Si(CH3)3(N(C(CH3)(NCH3))(CH3)) adsorbed on Co(0001) by rev-vdW-DF2 => shortest N–Co bond length between adsorbate and surface 2.03 Å, shortest C–Co bond length between adsorbate and surface 2.05 Å, length of the longest C-N bond within the adsorbed species 1.49 Å, C–C bond length in the adsorbate 1.52 Å, N–Si bond length in the adsorbate 1.85 Å, length of the longest Si-C bond within the adsorbed species 1.89 Å